Simulation summary

compound, case, functional, remark, result
transition state of the gas-phase reaction HfCpCl3 + cyclo[OSiH2OSiH2] → Hf(OSiH2OSiH2(cyclo[CHCHCHCHCH]))Cl3, singlet path; second reactant: a molecular model of a siloxane ring of two Si; surface modeled: silica, ωB97X-D3(BJ), -, magnitude of ν_imag 76 cm^-1; r(C–Si) for the extra bond linking the two reactants 2.52 Å; C-Si Mayer bond order (extra bond between the reactants) 0.23; Hirshfeld charge of the first reactant fragment 0.09 e
Cl/Si(100)-(2×1) with Cl-Si-Si-Cl dimers, "etch step (*Si)2(*SiCl)SnCl + HCl(g) → (*Si)(*SiCl)SnCl2 + *SiH (HCl breaking the Sn-Si back bond; Sn in place of the reacting Si atom), 1.18 nm² cell", HSE06-D3(BJ)//r²SCAN+rVV10, not checked against measurements, adsorption energy E_ads before reaction (negative = exothermic) -0.20 eV; reaction energy from separated reactants to product 0.31 eV
pristine Ru(0001), "reaction Ta(NMe2)5 → Ta(NMe2)4* + NMe2* (Ta(NMe2)5 = pentakis(dimethylamido)tantalum) at a full inhibitor layer of acetic acid (bound by AcOH → C2H3O2* + ½ H2; 7.6 per nm²), 1.57 nm² cell", rev-vdW-DF2//r²SCAN+rVV10, "not checked against measurements; a surface atom is drawn up, over an unknown barrier; its electronic state is in doubt; the top may be a constrained point on the way into the layer", "ETS relative to the separated reactants 5.39 eV; inhibitor-induced shift in transition-state energy (inhibited minus uninhibited surface, each at its best site) 6.99 eV"
amorphous In-Ga-Zn oxide (In:Ga:Zn = 1:2:1), "Ga atom (bonded to 4 O; 2.60 Å from the defect) at an O vacancy (charge +2; the missing O was bonded to 2 Ga and 1 Zn; nearest metals Zn at 2.2 Å, Ga at 2.3 Å, Ga at 2.6 Å, Zn at 3.3 Å and Zn at 3.5 Å)", HSE06 on r²SCAN geometries, such values missed their lab check; a learned potential made the glass, ⁷¹Ga quadrupole coupling C_Q (eQV_zz/h) 31.5 MHz
fluorine-doped silicate glass (SiOF) with 7 at% F (Si36F8O68 supercell), "reaction Si-O + NH3 → Si-NH2 + H-O of one molecule with one Si-O bond, mean over 3 typical bonds", PBE0-D3(BJ) on r²SCAN+rVV10 geometries, "barely checked against measurements; the glass is a bond-switching model; probably about 0.2 eV too low, to judge by coupled cluster on molecules", ΔE‡ (relative to the separated gas molecule and glass) 1.52 eV
gaseous Ni(CO)3(N2), name: tricarbonyl(dinitrogen)nickel, B2GP-PLYP-D3(BJ)//ωB97X-D3(BJ), not checked against measurements; the double hybrid and the other functionals disagree, AIE 9.84 eV
amorphous In-Ga-Zn oxide (In:Ga:Zn = 1:1:2), "O atom (of a hydroxyl; neighbours Zn at 1.91 Å (which has 4 O), Zn at 2.05 Å (5 O); H at 0.966 Å; 0.97 Å from the defect) at interstitial H (charge -1; as a hydroxyl; nearest metals Zn at 2.5 Å, Zn at 2.6 Å, Ga at 2.9 Å, In at 3.4 Å and Ga at 3.5 Å)", HSE06 on r²SCAN geometries, "such values missed their lab check; a learned potential made the glass; metals trap two of the electrons, and in HSE06 such forms are almost never as stable as charge +1; the sign means little, as η is near 1", ¹⁷O quadrupolar coupling constant C_Q 7.26 MHz; ηQ 0.94
amorphous Ga-Zn-O with Ga:Zn = 5:1, "Zn atom (bonded to 4 O at 1.91 to 2.06 Å), defect-free, quenched sample 2", HSE06 on r²SCAN geometries, such values missed their lab check; a learned potential made the glass, ⁶⁷Zn quadrupolar coupling constant C_Q -25.9 MHz
"single K atom on Se-deficient freestanding monolayer 1T-HfSe2, one Se atom removed from the top surface", -, r²SCAN+rVV10, this method missed its lab check; may not be converged, "ETS − E_free atom for penetration through the sheet 2.63 eV; energy of the penetration transition state referenced to bulk K 3.56 eV; transition-state energy of through-layer migration, adatom on the pristine layer as reference 5.30 eV"
decomposition of surface-bound CN to atomic C and N on the silicon-terminated (111) facet of CoSi2, -, harmonic transition-state theory on RPBE//rev-vdW-DF2, a much lower path may exist, log10(kf/s⁻¹) at 200 °C -12.3; log10(kf/s⁻¹) at 300 °C -7.9; log10(kf/s⁻¹) at 400 °C -4.9
gaseous SiH(NiPr2)⁺, "doublet, cation of: (diisopropylamido)hydridosilicon", ωB97X-D3(BJ), -, E_ZPE 5.569 eV
surface-bound NO on silicon-terminated tetragonal MoSi2(112), -, rev-vdW-DF2, the surface itself rearranges, "shortest N-Si distance (adsorbate N, surface Si) 1.76 Å; shortest O-Si distance (adsorbate O, surface Si) 1.74 Å; N–O bond length in the adsorbate 1.46 Å"